First-principles data

| Compound | Case | Theory | Remark | Result |
|---|---|---|---|---|
| a-InZnO (In:Zn = 1:3) | O atom (bonded to 1 In and 3 Zn; 3.43 Å from the defect) at interstitial H (charge -1; as a hydroxyl; nearest metals Zn at 2.0 Å, Zn at 2.2 Å, Zn at 2.6 Å, In at 2.6 Å and Zn at 2.7 Å) | r²SCAN | such values missed their lab check; a learned potential made the glass; it may ionize in a larger cell; metals trap two of the electrons, and in HSE06 such forms are almost never as stable as charge +1 | quadrupole coupling C_Q of ¹⁷O -2.29 MHz; field-gradient asymmetry η 0.41 |
| electron-induced cleavage of a free Co(CO)(NO) molecule into neutral Co(CO), the NO⁺ fragment ion and 2 outgoing electrons | - | PBE0-D3(BJ)//ωB97X-D3(BJ) | not checked against measurements | thermochemical threshold energy at 0 K 11.74 eV |
| the reaction Ru(C6H6)(chd)* → Ru(chd)* + C6H6* on Ru(0001) precovered with 7.5 O per nm² | 1.59 nm² cell, chd: 1,3-cyclohexadiene | rev-vdW-DF2 | DFT didn't follow the whole path; the saddle is mainly another motion than the bond's breaking | Ru-C distance in the transition state (breaking bond) 2.25 Å; magnitude of the transition state's imaginary frequency (rigid slab) 68 cm-1; net Bader charge on the adsorbate in the transition state 0.19 e; zero-point correction to the forward barrier -0.05 eV |
| amorphous AlOF model | reaction Al(HCOO)2* + F* + HCOOH(g) → Al(HCOO)3* + HF(g) at a top Al atom (originally bonded to 4 F and 2 O), in a rebuilt form of the surface, 1.39 nm² cell | ωB97M-V//r2SCAN+rVV10 | not checked against measurements; a state may be metastable; one site of one small amorphous model | reaction energy of the ligand's uptake 0.62 eV |